Relaxed structures from a DFT study of a vacancy of Ga next to interstitial H in GaAs (F-43m)

They can include metastable forms and reference structures, such as a clean host or a free molecule. Learned potentials proposed many of the starting structures, and made any amorphous part.

A periodic cell (As108Ga107H, charge -1, net moment 1 μB), relaxed in HSE06:
216
Lattice="0 0 -17.0037 17.0042 0 0 0 -17.0043 0" pbc="T T T"
Ga 0.003 -11.344 -17.001
Ga 14.219 -2.796 -16.985
Ga 5.655 0 -16.998
H 0.632 -16.312 -16.372
As 15.73 -1.353 -15.734
As 7.085 -15.589 -15.589
As 12.783 -15.58 -15.616
As 9.926 -12.759 -15.59
As 15.567 -12.765 -15.616
As 4.266 -12.733 -15.584
As 1.416 -9.915 -15.588
As 7.096 -9.913 -15.586
As 12.751 -9.92 -15.59
As 4.253 -7.087 -15.587
As 9.926 -7.077 -15.59
As 15.586 -7.085 -15.59
As 1.42 -4.258 -15.585
As 7.086 -4.249 -15.589
As 12.768 -4.239 -15.597
As 4.238 -1.437 -15.604
As 9.925 -1.414 -15.593
As 1.52 -15.477 -15.484
Ga 14.247 -0.027 -14.273
Ga 5.672 -14.172 -14.172
Ga 11.358 -14.185 -14.189
Ga 2.836 -11.324 -14.169
Ga 8.51 -11.342 -14.174
Ga 14.175 -11.345 -14.185
Ga 5.673 -8.5 -14.17
Ga 11.338 -8.501 -14.174
Ga 17.002 -8.5 -14.171
Ga 2.83 -5.67 -14.174
Ga 8.507 -5.663 -14.173
Ga 14.17 -5.663 -14.174
Ga 5.662 -2.833 -14.177
Ga 11.351 -2.829 -14.179
Ga 16.961 -2.814 -14.23
Ga 8.507 -0.003 -14.175
Ga 16.977 -14.122 -14.146
Ga 2.86 -0.033 -14.145
As 9.927 -15.588 -12.762
As 15.585 -15.599 -12.772
As 7.088 -12.754 -12.753
As 12.756 -12.757 -12.761
As 9.921 -9.92 -12.755
As 15.585 -9.922 -12.757
As 1.418 -7.087 -12.751
As 7.089 -7.08 -12.753
As 12.753 -7.083 -12.755
As 4.249 -4.252 -12.755
As 9.926 -4.244 -12.757
As 15.591 -4.249 -12.762
As 1.401 -1.436 -12.767
As 7.084 -1.417 -12.757
As 12.791 -1.406 -12.794
As 4.26 -15.589 -12.744
As 1.421 -12.733 -12.739
As 4.256 -9.914 -12.749
Ga 14.176 -2.829 -11.352
Ga 11.359 -0.001 -11.359
Ga 2.833 -14.172 -11.333
Ga 8.509 -14.174 -11.339
Ga 14.173 -14.18 -11.349
Ga 5.67 -11.338 -11.334
Ga 11.341 -11.339 -11.341
Ga 17.003 -11.325 -11.325
Ga 2.834 -8.5 -11.331
Ga 8.504 -8.501 -11.338
Ga 14.172 -8.501 -11.339
Ga 0 -5.664 -11.341
Ga 5.668 -5.663 -11.336
Ga 11.339 -5.663 -11.338
Ga 2.827 -2.833 -11.343
Ga 8.505 -2.83 -11.339
Ga 0.006 0 -11.349
Ga 5.676 -0.001 -11.329
As 1.415 -15.589 -9.919
As 7.09 -15.587 -9.914
As 12.757 -15.589 -9.923
As 4.251 -12.754 -9.916
As 9.921 -12.754 -9.921
As 15.587 -12.759 -9.923
As 1.418 -9.913 -9.908
As 7.086 -9.917 -9.919
As 12.754 -9.919 -9.922
As 4.252 -7.08 -9.916
As 9.92 -7.082 -9.921
As 15.587 -7.082 -9.92
As 1.416 -4.249 -9.919
As 7.086 -4.246 -9.918
As 12.756 -4.243 -9.924
As 4.248 -1.417 -9.921
As 9.929 -1.413 -9.928
As 15.589 -1.414 -9.925
Ga 5.665 -14.174 -8.495
Ga 11.338 -14.173 -8.503
Ga 17 -14.176 -8.497
Ga 2.83 -11.342 -8.495
Ga 8.502 -11.337 -8.502
Ga 14.17 -11.341 -8.505
Ga 5.667 -8.501 -8.5
Ga 11.338 -8.501 -8.503
Ga 17.001 -8.496 -8.495
Ga 2.832 -5.663 -8.498
Ga 8.503 -5.664 -8.502
Ga 14.173 -5.661 -8.503
Ga -0.001 -2.83 -8.5
Ga 5.665 -2.83 -8.499
Ga 11.342 -2.828 -8.501
Ga 2.83 -0.003 -8.498
Ga 8.508 0.002 -8.497
Ga 14.176 0 -8.499
As 4.242 -15.588 -7.077
As 9.924 -15.589 -7.08
As 15.587 -15.59 -7.076
As 1.414 -12.759 -7.078
As 7.083 -12.754 -7.084
As 12.752 -12.755 -7.087
As 4.25 -9.92 -7.084
As 9.918 -9.918 -7.087
As 15.587 -9.922 -7.087
As 1.415 -7.077 -7.079
As 7.084 -7.082 -7.085
As 12.753 -7.08 -7.088
As 4.248 -4.244 -7.079
As 9.919 -4.246 -7.086
As 15.585 -4.244 -7.081
As 1.411 -1.414 -7.079
As 7.076 -1.413 -7.076
As 12.757 -1.415 -7.081
Ga 11.35 -16.998 -5.655
Ga 8.501 -14.173 -5.667
Ga 14.166 -14.169 -5.657
Ga 5.663 -11.34 -5.663
Ga 11.335 -11.338 -5.669
Ga 16.996 -11.345 -5.661
Ga 2.831 -8.501 -5.666
Ga 8.501 -8.501 -5.667
Ga 14.169 -8.503 -5.672
Ga 5.666 -5.663 -5.665
Ga 11.338 -5.662 -5.666
Ga 17.002 -5.657 -5.657
Ga 2.826 -2.829 -5.654
Ga 8.503 -2.828 -5.663
Ga 2.815 -14.186 -5.646
Ga 14.181 -2.819 -5.65
Ga 5.645 -0.001 -5.646
Ga 16.999 -0.006 -5.643
As 9.917 -12.755 -4.252
As 1.414 -9.92 -4.253
As 7.083 -9.92 -4.251
As 12.75 -9.916 -4.255
As 4.249 -7.084 -4.252
As 9.916 -7.081 -4.252
As 15.584 -7.087 -4.254
As 12.754 -4.248 -4.251
As 1.389 -15.581 -4.22
As 7.082 -15.59 -4.248
As 12.768 -15.594 -4.236
As 4.243 -12.757 -4.249
As 15.587 -12.758 -4.244
As 1.408 -4.239 -4.236
As 7.08 -4.243 -4.248
As 4.211 -1.406 -4.214
As 9.923 -1.415 -4.248
As 15.579 -1.408 -4.223
Ga 14.243 -16.922 -2.762
Ga 5.656 -14.18 -2.831
Ga 11.347 -14.169 -2.839
Ga 16.898 -14.24 -2.769
Ga 2.819 -11.345 -2.83
Ga 8.5 -11.341 -2.835
Ga 14.164 -11.342 -2.841
Ga 5.665 -8.501 -2.833
Ga 11.333 -8.503 -2.836
Ga 17.001 -8.504 -2.833
Ga 2.83 -5.663 -2.834
Ga 8.502 -5.661 -2.832
Ga 14.171 -5.668 -2.833
Ga 0.021 -2.795 -2.784
Ga 5.653 -2.829 -2.829
Ga 11.354 -2.819 -2.824
Ga 2.73 -0.029 -2.757
Ga 8.505 0 -2.829
As 4.232 -15.599 -1.42
As 9.928 -15.59 -1.418
As 1.388 -12.765 -1.438
As 7.081 -12.759 -1.418
As 12.76 -12.757 -1.417
As 4.247 -9.922 -1.42
As 9.918 -9.922 -1.418
As 15.586 -9.925 -1.419
As 1.415 -7.085 -1.419
As 7.084 -7.082 -1.418
As 12.751 -7.087 -1.421
As 15.581 -4.254 -1.425
As 4.243 -4.249 -1.414
As 9.923 -4.244 -1.42
As 7.079 -1.414 -1.415
As 12.781 -1.408 -1.426
As 15.748 -15.754 -1.255
As 1.267 -1.351 -1.271
Ga 14.235 -14.239 -0.107
Ga 8.508 -14.176 -0.005
Ga 2.859 -14.123 -0.028
Ga 5.68 -11.325 -0.002
Ga 11.343 -11.344 -0.008
Ga 2.834 -8.5 -0.003
Ga 8.509 -8.496 -0.004
Ga 14.172 -8.504 -0.004
Ga 5.663 -5.664 -0.001
Ga 11.347 -5.657 -0.003
Ga 17.001 -5.659 -0.003
Ga 2.774 -2.814 -0.046
Ga 8.504 -2.83 -0.001
Ga 11.362 -0.006 -0.006
